First-principles data

Task: estimate the ωB97M-V without VV10//ωB97X-D3(BJ) result for gaseous TiCp(NH2)2 (name: diamido(cyclopentadienyl)titanium) (remark: not checked against measurements).
Answer: mean static electronic polarizability 15.6 Å³

Q: What does rev-vdW-DF2 give for an ordered monolayer of the phosphonic acid C18H39O3P (R-PO(OH)2 → RPO3* + H2, R = octadecyl) on pristine Mo(110) (3.58 molecules per nm², 1 per cell)?
A: The number of gauche bonds in the tails is 0 per cell, the mean number of bonds to the surface is 5 per molecule and the mean bond length from the molecule's O to the surface's Mo is 2.25 Å.